Calculated properties

We ran DFT-LDA on wurtzite AlN with Mg on 8.33% of the cation sites and Zr on 8.33% of the cation sites ((0001) film at +1% biaxial strain, one quasi-random Al40Mg4Zr4N48 cell, uniform polarization reversal through the layered hexagonal structure) (remark: not checked against measurements) and found that its energy barrier to polarisation reversal, ΔE<sub>b</sub> is 223.5 meV per formula unit, its energy of the switched state relative to the initial state, with the dopant sites unchanged is 1.8 meV per formula unit and its switched charge density along c divided by two (P<sub>s</sub>) is 118.0 μC/cm².
When polar orthorhombic (Pca21) HfO2 with Y on 6.25% of the cation sites and Ta on 6.25% of the cation sites ((001) film at +2% biaxial strain, one quasi-random Hf28Y2Ta2O64 cell, uniform polarization reversal with the polar and spacer layers swapping roles) is calculated with DFT-LDA (remark: not checked against measurements), the energy barrier to polarisation reversal, ΔE<sub>b</sub> is 23.2 meV per formula unit, the energy of the switched state relative to the initial state, with the dopant sites unchanged is -1.8 meV per formula unit and the switched charge density along c divided by two (P<sub>s</sub>) is 50.2 μC/cm².
We ran GGA-PBEsol on Hf<sub>0.5</sub>Zr<sub>0.5</sub>O<sub>2</sub> in the polar orthorhombic (Pca2₁) phase with anion-site C (3.12%) and compensating vacancies on 3.12% of the O sites (zero stress, one Hf<sub>16</sub>Zr<sub>16</sub>C<sub>2</sub>O<sub>60</sub> SQS supercell, best unconstrained minimum-energy path found for switching 32 f.u.) (remark: not checked against measurements) and found that its energy barrier to polarisation reversal, ΔE<sub>b</sub> is 44.3 meV per formula unit.
When (Zn, Zr)-codoped w-Al<sub>0.75</sub>Sc<sub>0.25</sub>N with Zn on 8.33% and Zr on 8.33% of cation sites (stress-free, single Al<sub>28</sub>Sc<sub>12</sub>Zr<sub>4</sub>Zn<sub>4</sub>N<sub>48</sub> special quasirandom structure, collective polarization reversal through the hexagonal-BN-like intermediate) is calculated with r2SCAN+rVV10 (remark: not checked against measurements), the energy barrier to polarisation reversal, ΔE<sub>b</sub> is 80.8 meV per formula unit, the energy of the switched state relative to the initial state, with the dopant sites unchanged is 5.2 meV per formula unit and the switched charge density along c divided by two (P<sub>s</sub>) is 107.9 μC/cm².
We ran r2SCAN+rVV10 on polar orthorhombic (Pca21) Hf0.5Zr0.5O2 with Mg on 3.12% of the cation sites, compensating vacancies on 1.56% of the O sites and uncompensated vacancies on 1.56% of the O sites (stress-free, one quasi-random Zr16Hf15MgO62 cell, uniform polarization reversal with oxygen crossing the cation planes, through Pbcm) (remark: not checked against measurements) and found that its energy barrier to polarisation reversal, ΔE<sub>b</sub> is 141.8 meV per formula unit, its energy of the switched state relative to the initial state, with the dopant sites unchanged is 7.5 meV per formula unit and its switched charge density along c divided by two (P<sub>s</sub>) is 66.5 μC/cm².
We ran r2SCAN+rVV10 on (Zn, Sn)-codoped w-GaN with Zn on 4.17% and Sn on 4.17% of cation sites (stress-free, single Ga<sub>44</sub>Zn<sub>2</sub>Sn<sub>2</sub>N<sub>48</sub> special quasirandom structure, collective polarization reversal through the hexagonal-BN-like intermediate) (remark: not checked against measurements) and found that its energy barrier to polarisation reversal, ΔE<sub>b</sub> is 462.3 meV per formula unit, its energy of the switched state relative to the initial state, with the dopant sites unchanged is 1.3 meV per formula unit and its switched charge density along c divided by two (P<sub>s</sub>) is 132.7 μC/cm².
We ran r2SCAN meta-GGA on Sr,Mo-codoped polar orthorhombic HfO<sub>2</sub> (Pca2₁) with 3.12% Sr and 3.12% Mo on the cation sites (zero external stress, one special quasi-random Hf<sub>30</sub>SrMoO<sub>64</sub> cell, domain-wall-free switching with interchange of the spacer and polar layers) (remark: not checked against measurements; another path to the same state is lower) and found that its energy barrier to polarisation reversal, ΔE<sub>b</sub> is 45.2 meV per formula unit.
When (Zn, Zr)-codoped w-AlN with Zn on 16.7% and Zr on 16.7% of cation sites ((0001)-oriented film at -2% epitaxial strain, biaxial, one Al<sub>32</sub>Zn<sub>8</sub>Zr<sub>8</sub>N<sub>48</sub> special quasirandom structure, uniform switching through the hexagonal layered (h-BN-type) phase) is calculated with GGA-PBEsol (remark: not checked against measurements), the energy barrier to polarisation reversal, ΔE<sub>b</sub> is 408.4 meV per formula unit, the energy of the switched state relative to the initial state, with the dopant sites unchanged is -7.6 meV per formula unit and the switched charge density along c divided by two (P<sub>s</sub>) is 129.6 μC/cm².
When wurtzite GaN with P on 4.17% of the anion sites (stress-free, Ga48P2N46 cell, uniform polarization reversal through the layered hexagonal structure) is calculated with DFT-LDA (remark: not checked against measurements), the energy barrier to polarisation reversal, ΔE<sub>b</sub> is 505.2 meV per formula unit, the energy of the switched state relative to the initial state, with the dopant sites unchanged is 0.0 meV per formula unit and the switched charge density along c divided by two (P<sub>s</sub>) is 134.0 μC/cm².
We ran HSE06 on r2SCAN+rVV10 geometries on wurtzite Al<sub>0.75</sub>Sc<sub>0.25</sub>N with silicon substituted on 6.25% of cation sites and a compensating cation-vacancy concentration of 2.08% of cation sites ((0001) film, biaxial strain ε = +2%, one Al<sub>32</sub>Sc<sub>12</sub>Si<sub>3</sub>N<sub>48</sub> quasirandom cell, lowest-lying unconstrained +P to −P path found, 48 f.u.) (remark: not checked against measurements) and found that its energy barrier to polarisation reversal, ΔE<sub>b</sub> is 55.2 meV per formula unit.
When HfO<sub>2</sub>:Sc (Pca2₁, 6.25% cation-site substitution, 1.56% of O sites vacant for charge balance) ((111) film, +1% biaxial strain, Hf<sub>30</sub>Sc<sub>2</sub>O<sub>63</sub> SQS cell, homogeneous polarization switching with polar and spacer layers interchanged) is calculated with r2SCAN meta-GGA (remark: not checked against measurements; another path to the same state is lower), the energy barrier to polarisation reversal, ΔE<sub>b</sub> is 69.4 meV per formula unit.
When Sr,W-codoped polar orthorhombic HfO<sub>2</sub> (Pca2₁) with 3.12% Sr and 3.12% W on the cation sites (zero stress, one Hf<sub>30</sub>SrWO<sub>64</sub> SQS supercell, best unconstrained minimum-energy path found for switching 32 f.u.) is calculated with HSE06 on r2SCAN+rVV10 geometries (remark: not checked against measurements; its saddle is one of uniform reversal), the energy barrier to polarisation reversal, ΔE<sub>b</sub> is 43.9 meV per formula unit.